Formula & Symmetry & System & Theory & Result & experiment \\
\hline
Zn$_7$MgS$_5$Se$_3$ & P3m1 & P-on-S substitution ($\mathrm{P_{S}}$) (site 5 of 5), 1 out of 15 & r²SCAN & a 3.894 Å; cell parameter along the c axis 25.74 Å; average nearest-neighbor distance at the 4-coordinate dopant site 2.365 Å; relative change in mean atomic volume 0.106 % & - \\
TlSe-type InGaTe2 & I4/mcm & Au substituting for In, 12.5% Au & r²SCAN & a 8.402 Å; cell parameter along the c axis 6.808 Å; average nearest-neighbor distance at the 10-coordinate dopant site 3.399 Å; relative change in mean atomic volume -2.804 % & - \\
SnRhCuSe$_4$ & Imma & Ti-on-Rh substitution ($\mathrm{Ti_{Rh}}$), 1 out of 4 & r²SCAN & a 7.552 Å; cell length b 7.628 Å; cell parameter along the c axis 10.71 Å; average nearest-neighbor distance at the 6-coordinate dopant site 2.609 Å; relative change in mean atomic volume 1.194 % & - \\
SnGe8Si3 & P1 & - & r²SCAN & a 4.023 Å; cell length b 6.973 Å; cell parameter along the c axis 10.62 Å & - \\
Ga5AlP5Sb & Pmm2 & Sn substituting for P (site 2 of 5), 20% Sn & r²SCAN & a 3.927 Å; cell length b 3.978 Å; cell parameter along the c axis 17.58 Å; average nearest-neighbor distance at the 4-coordinate dopant site 2.639 Å; relative change in mean atomic volume 5.925 % & - \\
alpha-TeO$_2$ & - & Cd-on-Te substitution ($\mathrm{Cd_{Te}}$), 1 out of 16 & r²SCAN & a 4.875 Å; cell parameter along the c axis 7.495 Å; average nearest-neighbor distance at the 4-coordinate dopant site 2.279 Å; relative change in mean atomic volume -1.489 % & - \\
Co$_2$PdFe$_2$Mn & P2/m & - & r²SCAN & a 4.127 Å; cell length b 2.971 Å; cell parameter along the c axis 6.528 Å; mass density 8.546 g/cm³; mean distance to the closest neighbouring atom 2.463 Å; average bond length from Pd to its 14 closest atoms 2.746 Å & - \\
MnCs$_2$Cl$_4$ & C2/m & - & r²SCAN & a 7.250 Å; cell length b 7.252 Å; cell parameter along the c axis 9.209 Å & - \\
AuCa$_5$Si$_2$ & Fmmm & - & PBEsol & a 10.65 Å; cell length b 10.66 Å; cell parameter along the c axis 14.84 Å & - \\
AlNi$_2$Ti$_2$ & P4/mbm & Ag-on-Ni substitution ($\mathrm{Ag_{Ni}}$), 1 out of 12 & r²SCAN & a 6.767 Å; cell parameter along the c axis 3.070 Å; average nearest-neighbor distance at the 9-coordinate dopant site 2.676 Å; relative change in mean atomic volume 1.993 % & - \\
ordered AlP$_{0.2}$Sb$_{0.8}$ & Cm & Ge-on-P substitution ($\mathrm{Ge_{P}}$), 1 out of 5 & r²SCAN & a 7.378 Å; cell length b 21.45 Å; cell parameter along the c axis 4.253 Å; average nearest-neighbor distance at the 4-coordinate dopant site 2.474 Å; relative change in mean atomic volume 0.506 % & - \\
Ti$_5$Ge$_3$ & P6$_3$/mcm & - & r²SCAN & a 7.547 Å; cell parameter along the c axis 5.198 Å & a = 7.56, c = 5.23 Å (D8_8) \\
Al$_3$Fe$_4$ & I4/mmm & - & r²SCAN & a 3.028 Å; cell parameter along the c axis 19.42 Å; mass density 5.675 g/cm³; mean distance to the closest neighbouring atom 2.504 Å; closest atom–atom distance 2.474 Å & - \\
Mo$_5$Nb$_2$Ti & I4/mmm & Hf-on-Ti substitution ($\mathrm{Hf_{Ti}}$), 1 out of 4 & r²SCAN & a 6.387 Å; cell parameter along the c axis 6.381 Å; average nearest-neighbor distance at the 8-coordinate dopant site 2.798 Å; relative change in mean atomic volume 0.837 % & - \\
Zn$_3$MgS$_3$Te & Pm & Li-on-Zn substitution ($\mathrm{Li_{Zn}}$) (site 3 of 3), with 8.33% lithium & r²SCAN & a 6.604 Å; cell length b 3.875 Å; cell parameter along the c axis 6.989 Å; average nearest-neighbor distance at the 4-coordinate dopant site 2.499 Å; relative change in mean atomic volume -0.648 % & - \\
La$_5$Mg$_4$Sr & P4/mmm & Zr-on-La substitution ($\mathrm{Zr_{La}}$) (8-fold site), 1 out of 20 & r²SCAN & a 4.000 Å; cell parameter along the c axis 21.22 Å; average nearest-neighbor distance at the 8-coordinate dopant site 3.177 Å; relative change in mean atomic volume -1.704 % & - \\